DFT results

Boltzmann transport with scattering in proportion to the density of states (r²SCAN's bands fitted to HSE06's, with spin-orbit coupling) run on CaCdO2 (R-3m), temperature: 600, bands: hse06, doping: 21 finished: Seebeck coefficient with 10²¹ holes per cm³ at 600 K, with scattering in proportion to the density of states = 94 μV/K
r²SCAN+rVV10 run on hexagonal KTaSe₃ (P6₃/mmc, no. 194) finished: formation energy = -1.07 eV/atom
r²SCAN+rVV10 run on Hg2Cd(AsF6)F (P31c) finished: volume = 17.2 Å³/atom
r²SCAN+rVV10 run on monoclinic BaPtP₂O₇ (C2/c, no. 15) finished: magnetic moment = 0.00 μB/atom
r2SCAN run on tetragonal ZnBiSb (P4₁2₁2, no. 92) finished: density = 6.65 g/cm³, energy above competing phases = 59 meV/atom, cohesive energy = 2.09 eV/atom
HSE06+MBD-FI run on rhombohedral Tl₂CaS₂ (R3̄m, no. 166), scheme: MBD-FI, parts: layers finished: exfoliation energy in HSE06+MBD-FI = 18.7 meV/Å²
r2SCAN run on (221)-oriented A15 Mo₃Ge surface (Pm3̄n, no. 223) finished: surface energy = 2.76 J/m2
r²SCAN+rVV10 run on monoclinic ScSe₂ (C2/m, no. 12) finished: density = 4.69 g/cm³, energy above competing phases = 54 meV/atom, cohesive energy = 4.79 eV/atom
r2SCAN run on (102)-oriented tetragonal NbMoSi₄ surface (P4/mmm, no. 123) finished: surface energy = 2.20 J/m2
r2SCAN run on tetragonal palladium sulfide (PdS) (P4₂/mmc, no. 131), (101)-oriented surface finished: surface energy = 0.74 J/m2
evGW0 run on orthorhombic Be₂VN₃ (Cmc2₁, no. 36) finished: calculated band gap = 3.27 eV
r2SCAN run on rhombohedral ScW₂C₃ (R3̄m, no. 166) finished: shear modulus = 129 GPa, Young's modulus = 339 GPa